Calculated properties

formula & symmetry & case & method & remark & result \\
\hline
reaction Co(tmeda)Cl2* + Si* → Co(tmeda)Cl* + SiCl* on Si-terminated CoSi2(111) precovered with 16.1 Si per nm² & - & 1.49 nm² cell, tmeda: tetramethylethylenediamine & r²SCAN+rVV10//rev-vdW-DF2 & the same calculation in rev-vdW-DF2 missed its lab check on clean surfaces' barriers; the barrier may be too low, as DFT didn't follow the whole path; the clean surface was searched harder than the layer; only an estimate, as no saddle converged; a reactant or product has no intact minimum; it binds differently on the clean surface & transition-state energy relative to that on the clean surface, both referenced to the gas phase 1.05 eV \\
MgO & Fm-3m & F on O's site next to Ti on Mg's site, charge +1, spin 1, about C4v symmetry, nucleus: O with 6 Mg at 2.09 to 2.10 Å, 4.69 Å from the atom with the most spin, mean of 4 alike & DD-PBE0 on HSE06 geometries & - & isotropic hyperfine parameter a for ¹⁷O -0.34 MHz; axial component of the ¹⁷O hyperfine tensor, (A∥ − A_iso)/2 -0.14 MHz; ¹⁷O nuclear quadrupole coupling e²Qq/h -0.03 MHz; Voronoi atomic spin population ρ 0.001 electrons \\
Si(110) with a full monolayer of atomic H in atop positions & - & ordered monolayer of the alkene C10H20 (Si-H* + R-CH=CH2 → Si-CH2CH2R*, R = octyl), 4.79 molecules per nm², 2 per cell & rev-vdW-DF2 & not checked against measurements & energy of reaction per attached molecule starting from the unfunctionalised substrate and the gas (negative if downhill) -1.92 eV; area-normalized reaction energy with respect to the uncoated substrate and the vapor (negative values favorable) -9.2 eV/nm² \\
wurtzite GaN & P63mc & Ta on Ga's site, charge +1, spin 1/2, about Cs symmetry, nucleus: Ta with 4 N at 1.98 to 2.05 Å, part of the defect and with the most spin & r²SCAN on HSE06 geometries & - & Voronoi atomic spin population ρ 0.657 electrons \\
Nb4N3 & I4/mmm & Ag_i migration & HSE06 on r²SCAN geometries & not checked against measurements; a hybrid on so coarse a k-mesh is unreliable in a metal & migration barrier within the (001) plane 3.04 eV \\
the reaction Co(CO)4* → Co(CO)3* + CO* on Al/Co-terminated CoAl(110) precovered with 4.4 CH3 per nm² & - & 0.91 nm² cell & r²SCAN+rVV10//rev-vdW-DF2 & the same calculation in rev-vdW-DF2 missed its lab check on clean surfaces' barriers; the layer rearranges into a higher form than its reference, and a lower one may exist; no saddle, and the path may rise further; the slab's lower magnetic state isn't used & highest energy on the proposed pathway, relative to the vapour-phase reactant -3.56 eV \\
AlN(10-10), with one NH2 on each top Al and one H on each top N & - & reaction N-AlMe(OiPr)* + NH2 → N-Al(NH2)(OiPr)* + Me (ligand's substitution by a radical; following N-H* + AlMe2(OiPr) → N-AlMe(OiPr)* + CH4; the grafted Al is bonded to one N and one NH2 of the surface), 0.93 nm² cell & rev-vdW-DF2//r²SCAN+rVV10 & not checked against measurements & adsorption energy prior to reaction, negative for binding -0.42 eV; energy of the separated products relative to the separated reactants -1.20 eV; reaction energy ΔE, separated reactants → adsorbed products (before desorption) -1.42 eV; desorption energy of the gas-phase product 0.22 eV \\
gas-phase ion-pair formation e⁻ + SnMe3(NiPr2) → SnMe3⁻ + NiPr2⁺ (rearranged) + e⁻ & - & - & ωB97M-V//ωB97X-D3(BJ) & not checked against measurements & thermodynamic threshold (T = 0 K) 5.72 eV \\
4H-silicon carbide & - & carbon-on-silicon antisite defect complexed with a carbon-on-silicon antisite defect, 4H polytype, charge +1, spin 1/2, on the quasi-cubic site of Si and the quasi-cubic site of Si, about C1 symmetry, nucleus: C with 4 C at 1.56 to 1.67 Å, part of the defect, 1.56 Å from the atom with the most spin & DD-PBE0 on HSE06 geometries & - & isotropic HFCC for ¹³C -21.9 MHz; dipolar part of the ¹³C hyperfine interaction, (A∥ − A_iso)/2 0.69 MHz; Voronoi atomic spin population ρ -0.006 electrons \\
Si-H bond of Si(SiH3)(OH)2-H, a model cluster for silicon, oxidized by aqueous H2O2 in the presence of HCl & - & 3 further explicit waters, etchant at 1 mol/L, its parts already together, multistep oxidation & ωB97M-V/C-PCM//B3LYP-D4 & this method missed its lab check & ΔG‡(25 °C, largest rise from reactants or any earlier minimum) 102.7 kJ mol⁻¹; log10 of the Eyring rate constant per bond (s⁻¹) at 25 °C and 1 M preassociated etchant -5.2 \\
Ga diffusion in bulk fcc Rh & - & - & RPBE & the same calculation in r2SCAN missed its lab check & energy of substitutional Ga above the most favourable Ga configuration there 0.00 eV; energy difference between the substitutional Ga–vacancy pair on Rh sites and the most stable state of Ga there 1.60 eV \\
Ru(0001) with no preadsorbed species & - & band of the antisymmetric C-H stretch of CH3 bonded to Si (3 modes per cell) at the reacting site after the step SiMe3* → SiMe2* + Me* (earlier: SiMe3(NMe2) dissociates at its bond to NMe2), 1.0 nm² cell & r²SCAN+rVV10 & such values missed their lab check in r2SCAN+rVV10; the product may have lower forms & minimum harmonic wavenumber among the band's modes 3079 cm⁻¹; harmonic vibrational frequency of the band's highest mode 3117 cm⁻¹ \\
HfO2 & Pca21 & Si on Hf's site next to Ti on Hf's site, in its lowest form at each charge & DFT-HSE06 & the supercell may bias an open shell's anisotropy; not checked against measurements & gradient of formation energy against tensile biaxial strain, (001) plane, charge -1, p-type limit (EF at VBM) 28 meV/%; strain coefficient of the formation energy for uniaxial stress along [100], tension positive, charge state q = -1, EF = VBM -72 meV/% \\
Ca-substituted Pbca ZrO2 (antipolar orthorhombic), Ca/(all cations) = 6.25%, compensating O vacancy site fraction = 3.12% & - & clamped to the polar phase's (111) plane at +2% biaxial strain, in its own lowest orientation, one quasi-random Zr30Ca2O62 cell & HSE06 on r²SCAN+rVV10 geometries & not checked against measurements & energy difference ΔE w.r.t. the monoclinic (m) film -19.0 meV per formula unit \\
a bilayer of α-In2Se3-type In2S3 (fourfold side down) on α-In2Se3-type In2S3 (fourfold side up) midway between AcBbA BcCaB and AcBbA CaAbC stacking & - & under a vertical pressure of 1 GPa, sites lettered from the bottom, anions in capitals & HSE06-D3(BJ) on r²SCAN+rVV10 geometries & not checked against measurements; a layer's own planes slip at some shifts, so it may keep its form only by symmetry; sensitive to the layer spacing, which this method didn't relax & energy (enthalpy) relative to AcBbA BcCaB stacking 38.55 meV per unit cell \\
amorphous ternary oxide containing indium and zinc in a mole ratio of 1 to 5 & - & Zn atom (with a share of the trapped electrons; neighbours O at 1.85 and 2.10 Å; nearest metal Zn at 2.42 Å; 3.02 Å from the defect) at interstitial H (charge -1; as a hydroxyl; nearest metals Zn at 2.4 Å, Zn at 2.4 Å, In at 2.6 Å, Zn at 2.7 Å and In at 2.9 Å) & HSE06 ΔSCF on r²SCAN geometries & not checked against measurements; a learned potential made the glass; it may ionize in a larger cell; metals trap two of the electrons, and in HSE06 such forms are almost never as stable as charge +1; without the cell's charged background, about 0.2 eV higher per unit of positive charge & EB(Zn 2p) − ⟨EB(Zn 2p, defect-free film)⟩ 0.07 eV \\
2H-MoSe2 (P63/mmc) with 6.25% of the Se atoms replaced by S (2.0×10²¹ cm⁻³) & - & bulk layered crystal, periodic array of neutral dopants, at the undoped r2SCAN+rVV10 lattice, no spin-orbit coupling & LAK on r²SCAN+rVV10 geometries & not checked against measurements & ΔEV on doping (host-core aligned) 0.014 eV; VBM spectral weight 99 %; atom-projected weight of S at the valence band edge EV 2.3 %; CBM shift upon doping, with host-core alignment 0.011 eV; remaining spectral weight at the bottom of the conduction band 96 %; sulfur character of the conduction band edge 1.1 % \\
SiO2/Si3N4 stack & - & N atom (bonded to 3 Si at 1.66 to 1.84 Å; 2.8 Å from the defect's centre; 0.9 Å into the amorphous Si3N4 from the interface) at an O vacancy (charge -2; 0.4 Å into the amorphous SiO2 from the interface) in a stack & DFT-HSE06 & one small model of the interface; the carrier is trapped on other atoms nearby & q_N (IAO, ground state) -1.13 e \\
chlorinated α-Al2O3(0001) surface with 5.1 terminal Cl/nm² and 5.1 bridging OH/nm² & - & etch step *AlCl + HF(g) → *AlCl-F + H (on 1 O) (HF splitting its H-F bond), 1.37 nm² cell & r²SCAN+rVV10 & not checked against measurements; the saddle may be that of another motion & E(TS) − E(adsorbed reactants) 0.27 eV; E(TS) − E(separated reactants) -0.26 eV; reverse barrier height 0.21 eV \\
Ge(111), with one F on each top Ge atom & - & etch step Br2(g) → Br (on a further Ge) + Br (on a further Ge), with the surface's Ge-Ge and Ge-Ge parted, and Ge-F formed, and Ge-F parted (the first reaction of Br2 near the Ge-Ge back bond of (*Ge)GeF3; once the site has reacted with 2 F2), 1.25 nm² cell & transition-state theory on RPBE//r²SCAN+rVV10 & r2SCAN+rVV10 missed its lab check on barriers; an adsorbed atom starts beneath the surface; another bond may react more easily & log10 of the pseudo-first-order rate constant in s⁻¹ per free site, from the gas at 1 Torr and 25 °C -25.4; log10 of the pseudo-first-order rate constant in s⁻¹ per free site, from the gas at 1 Torr and 250 °C -13.6; log10 of the pseudo-first-order rate constant in s⁻¹ per free site, from the gas at 1 Torr and 600 °C -7.2 \\
diffusion of the pair of substitutional Al and a vacancy on Ti sites along the (131) twin boundary in C54 TiSi2 & - & with a the shortest axis and c the longest & DFT-PBEsol & not checked against measurements & defect formation energy at the boundary minus that of the same defect in bulk TiSi2 -1.56 eV \\
zircon (ZrSiO4) & - & oxygen vacancy complexed with a substitutional fluorine impurity at the oxygen site, charge -2, spin 1/2, about Cs symmetry, nucleus: Zr with 6 O at 2.11 to 2.33 Å and 1 F at 2.26 Å, 3.38 Å from the atom with the most spin & DD-PBE0 on HSE06 geometries & not checked against measurements & quadrupolar coupling constant of ⁹¹Zr -27.4 MHz \\
hydrogen interstitial (H_i) in a-In-Hf-Zn-O with In:Hf:Zn = 3:1:2 & - & 145-atom sample no. 1, Fermi level at the conduction band minimum, against ½H2 & DFT-HSE06 & a learned potential made the glass; not checked against measurements & min. E_f over sites (charge state +1) -0.79 eV; formation energy at the energetically preferred site for net charge -1, taking only the hydride form for the -1 state 0.13 eV; formation energy E_f at the most favorable site for OH with two neighboring trapped electrons at charge -1 -0.66 eV \\
clean GaAs(110) & - & reaction AsH3(g) → AsH2* + H* (dissociative adsorption; AsH2 goes to the Ga atom and H to the N atom) at two bonded surface atoms (bare Ga and bare N), 1.35 nm² cell & HSE06-D3(BJ)//r²SCAN+rVV10 & r2SCAN+rVV10 missed its lab check on barriers & surface reaction barrier from the adsorbed reactant, E_act 0.96 eV; apparent activation energy (TS relative to the separated reactants) 0.12 eV; activation energy of the reverse reaction 2.12 eV \\